Calculated properties

* Ir(hfac)(CO)2/N2H4 thermal ALD process for Ir on Ir(211), doses: 10 Pa for 2 s then 100 Pa for 10 s, with 5 s purges, hfac: hexafluoroacetylacetonate: a mean-field microkinetic model on RPBE//rev-vdW-DF2 (worse than guessing on published processes) (remark: this model missed its lab check; every site acts as a step edge in the model; the precursor already loosens a ligand as it lands; the model has no sink for the precursor's carbon, so any that stays limits growth; self-limited growth, with solid C favoured) net Ir growth per cycle (200 °C) 1.6 atoms/nm²